DFT results

When VTiGe2 [Amm2] (on the lattice of HfTiGe2) is calculated with GGA-PBEsol, the density of states N(E) averaged over approximately EF ± 0.2 eV is 0.855 states/eV per atom and the average vF is 2.588 10⁵ m/s.
When C2 Ge1 W1 [P3m1, #156] is calculated with GGA-PBE, the density of states N(E) averaged over approximately EF ± 0.2 eV is 0.237 states/eV per atom and the average vF is 5.192 10⁵ m/s.
We ran PBE+D3(BJ) on Ga1 S2 Se2 V1 [P2/m, #10] ([010]–[100] shear strain: +5.4%) and found that its density of states N(E) averaged over approximately EF ± 0.2 eV is 0.515 states/eV per atom, its spin polarization ratio near the Fermi energy is 23.93 %, its largest atomic spin magnetic moment is 0.468 Bohr magnetons, its strain energy per atom is 1.937 meV/atom and its shear stress is 0.585 GPa.
We ran GGA-PBE on Cu1 O1 Se1 Sr1 [Cmcm, #63] and found that its density of states N(E) averaged over approximately EF ± 0.2 eV is 0.253 states/eV per atom.
We ran revPBE on B1 Ni6 Si2 [P-62m, #189] and found that its density of states N(E) averaged over approximately EF ± 0.2 eV is 0.445 states/eV per atom.
We ran revPBE on Ge1 Mn6 Sn1 [P4/mmm, #123] (remark: not the ground state) and found that its density of states N(E) averaged over approximately EF ± 0.2 eV is 1.054 states/eV per atom, its spin polarization ratio near the Fermi energy is -2.48 % and its largest atomic spin magnetic moment is 2.115 Bohr magnetons.
When Li2AgSb [Fm-3m] is calculated with LDA, the density of states N(E) averaged over approximately EF ± 0.2 eV is 0.286 states/eV per atom and the average vF is 6.795 10⁵ m/s.
When BiI2 [I4/mmm] is calculated with PBE+D3(BJ), the density of states N(E) averaged over approximately EF ± 0.2 eV is 0.577 states/eV per atom, the average vF is 5.322 10⁵ m/s, the Drude plasma energy ħω_p averaged over directions is 3.737 eV, the in-plane Drude plasma frequency is 4.301 eV, the c-axis unscreened plasma energy is 2.214 eV and the bulk resistivity × MFP, directional mean is 20.50 10⁻¹⁶ Ω m².
When Cd2 Pt1 Zn1 [P4/mmm, #123] (-1% axial strain in the [001] direction) is calculated with GGA-PBEsol, the density of states N(E) averaged over approximately EF ± 0.2 eV is 0.341 states/eV per atom and the average vF is 9.696 10⁵ m/s.
We ran GGA-PBEsol on NiTi2S2Se2 [Cm] (-3% uniaxial strain along [100]) and found that its density of states N(E) averaged over approximately EF ± 0.2 eV is 0.382 states/eV per atom, its strain energy per atom is 6.761 meV/atom and its uniaxial stress σ (positive in tension) is -4.343 GPa.
When Al1 Ni2 [P-3m1, #164] is calculated with r²SCAN, the density of states N(E) averaged over approximately EF ± 0.2 eV is 0.561 states/eV per atom.
We ran GGA-PBE on Ge3 Si5 Sn2 [R3m, #160] ((0001) plane strained biaxially by +0.75%) and found that its density of states N(E) averaged over approximately EF ± 0.2 eV is 0.062 states/eV per atom, its strain energy per atom is 1.053 meV/atom and its average in-plane stress (tensile positive) is 1.040 GPa.